Crystal & Symmetry & System & Method & Result \\
\hline
Zn$_8$MoTe$_7$O$_{32}$ & No. 5 & - & r²SCANh & calculated band gap 2.85 eV \\
corundum-type Mg$_4$Ta$_2$O$_9$ & - & - & DFT-r2SCAN & depth of the self-trapped hole's level 2.25 eV; hole self-trapping energy 0.861 eV \\
Al$_2$TeSe$_2$ & No. 109 & - & DFT-r2SCAN & formation energy -0.88 eV/atom \\
Zr$_{10}$Si$_3$Sb$_3$ & No. 189 & - & DFT-r2SCAN & magnetic moment 0.00 μB/atom \\
ZnInGaO$_4$ (IGZO) & No. 160 & - & DD-r²SCANH with spin-orbit coupling & excess of the least direct gap over the band gap by DD-r2SCANH 0.00 eV \\
AgHg4Se5 & R3m & (11-20) surface, slab: large & DFT-r2SCAN & adsorption energy of H by r2SCAN -0.683 eV \\
KAg$_3$Te$_2$ & No. 12 & - & DFT-HSE06 & calculated least direct gap 0.99 eV; calculated band gap with spin-orbit coupling 0.80 eV \\
Cu2CdSiS4 & Pmn21 & - & HSE06+D3 & magnetic moment 0.00 μB/atom \\
Cs$_3$RbCu$_4$(SO$_4$)$_8$ & No. 2 & - & r²SCAN+U & shear modulus 24 GPa; Young's modulus 58 GPa \\
Li$_2$HfO$_3$ (lithium metahafnate) & No. 65 & - & DFT-r2SCAN & bulk modulus 134 GPa \\
LiRhCu$_2$ & No. 65 & - & DFT-r2SCAN & density 8.01 g/cm³; energy above competing phases 17 meV/atom; cohesive energy 3.78 eV/atom; states at Fermi level 0.60 per eV per atom \\
Ca$_6$HfO$_8$ & No. 225 & neutral V$_{\mathrm{O}}$ & DFT-r2SCAN & change of the net moment by a vacancy 0.00 μB \\